Simulation summary

Compound & Symmetry & Functional & Remark & E$_{mix}$ (ref. La$_{2}$CuZnSi$_{2}$ and La$_{2}$CuLiSi$_{2}$, both P$\bar{6}$m2) [meV atom⁻¹] \\
\hline
orthorhombic La$_{4}$Cu$_{2}$LiZnSi$_{4}$ & Imm2 & r2SCAN meta-GGA & doubtful: the cell and its end members may not have kept one structure & 3.745 \\